Simulation summary

| formula | case | theory | remark | result |
|---|---|---|---|---|
| gaseous SiF(OMe)2 | name: fluorodimethoxosilicon | binary-encounter-Bethe (BEB) theory on Hartree-Fock orbitals with an ωB97M-V threshold | not checked against measurements | maximum total electron ionization cross section σ$_{max}$ 11.5 Å²; position of the maximum in the electron ionisation cross-section 90 eV |
| gaseous PGMEA | name: 1-methoxy-2-propyl acetate | binary-encounter-Bethe (BEB) theory on Hartree-Fock orbitals with an ωB97M-V threshold | - | maximum total electron ionization cross section σ$_{max}$ 18.2 Å² |
| gaseous SiH3(CF3) | name: (trifluoromethyl)silane | binary-encounter-Bethe (BEB) theory on Hartree-Fock orbitals with an ωB97M-V threshold | not checked against measurements | maximum total electron ionization cross section σ$_{max}$ 7.89 Å²; position of the maximum in the electron ionisation cross-section 96 eV |
| gaseous Ir(OAc)2 | name: bis(acetato)iridium | binary-encounter-Bethe (BEB) theory on Hartree-Fock orbitals with an ωB97M-V threshold | not checked against measurements; Hartree-Fock's electronic state may differ from DFT's | maximum total electron ionization cross section σ$_{max}$ 18.8 Å²; position of the maximum in the electron ionisation cross-section 89 eV |
| gaseous AsBr | name: arsenic monobromide | binary-encounter-Bethe (BEB) theory on Hartree-Fock orbitals with an ωB97M-V threshold | not checked against measurements | maximum total electron ionization cross section σ$_{max}$ 8.28 Å²; position of the maximum in the electron ionisation cross-section 56 eV |
| gaseous Me2SO | name: dimethyl sulfoxide | binary-encounter-Bethe (BEB) theory on Hartree-Fock orbitals with an ωB97M-V threshold | - | maximum total electron ionization cross section σ$_{max}$ 10.1 Å² |
| gaseous La(SH)3 | name: tris(sulfanyl)lanthanum | binary-encounter-Bethe (BEB) theory on Hartree-Fock orbitals with an ωB97M-V threshold | not checked against measurements; Hartree-Fock's electronic state may differ from DFT's | maximum total electron ionization cross section σ$_{max}$ 17.4 Å²; position of the maximum in the electron ionisation cross-section 60 eV |
| gaseous Rh(CO) | name: carbonylrhodium | binary-encounter-Bethe (BEB) theory on Hartree-Fock orbitals with an ωB97M-V threshold | not checked against measurements; Hartree-Fock's electronic state may differ from DFT's | maximum total electron ionization cross section σ$_{max}$ 8.67 Å²; position of the maximum in the electron ionisation cross-section 83 eV |
| gaseous Hf(O)H2 | name: dihydridooxohafnium | binary-encounter-Bethe (BEB) theory on Hartree-Fock orbitals with an ωB97M-V threshold | not checked against measurements; Hartree-Fock's electronic state may differ from DFT's | maximum total electron ionization cross section σ$_{max}$ 6.89 Å²; position of the maximum in the electron ionisation cross-section 72 eV |
| gaseous c-C4F6 | name: hexafluorocyclobutene | binary-encounter-Bethe (BEB) theory on Hartree-Fock orbitals with an ωB97M-V threshold | - | maximum total electron ionization cross section σ$_{max}$ 10.7 Å² |
| gaseous SnCl2(py) | name: dichloro(pyridine)tin | binary-encounter-Bethe (BEB) theory on Hartree-Fock orbitals with an ωB97M-V threshold | not checked against measurements | maximum total electron ionization cross section σ$_{max}$ 21.8 Å²; position of the maximum in the electron ionisation cross-section 70 eV |
| gaseous CuCp(OH2) | name: aqua(cyclopentadienyl)copper | binary-encounter-Bethe (BEB) theory on Hartree-Fock orbitals with an ωB97M-V threshold | not checked against measurements; Hartree-Fock's electronic state may differ from DFT's | maximum total electron ionization cross section σ$_{max}$ 16.9 Å²; position of the maximum in the electron ionisation cross-section 83 eV |
| gaseous P(OEt)3 | name: triethoxyphosphine | binary-encounter-Bethe (BEB) theory on Hartree-Fock orbitals with an ωB97M-V threshold | not checked against measurements | maximum total electron ionization cross section σ$_{max}$ 22.7 Å²; position of the maximum in the electron ionisation cross-section 82 eV |
| gaseous nBuOH | name: 1-butanol | binary-encounter-Bethe (BEB) theory on Hartree-Fock orbitals with an ωB97M-V threshold | - | maximum total electron ionization cross section σ$_{max}$ 12.4 Å² |
| gaseous Bi(OMe)2 | name: dimethoxobismuth | binary-encounter-Bethe (BEB) theory on Hartree-Fock orbitals with an ωB97M-V threshold | not checked against measurements | maximum total electron ionization cross section σ$_{max}$ 12.9 Å²; position of the maximum in the electron ionisation cross-section 76 eV |
| gaseous AlH(SMe) | name: hydrido(methanethiolato)aluminium | binary-encounter-Bethe (BEB) theory on Hartree-Fock orbitals with an ωB97M-V threshold | not checked against measurements | maximum total electron ionization cross section σ$_{max}$ 10.7 Å²; position of the maximum in the electron ionisation cross-section 58 eV |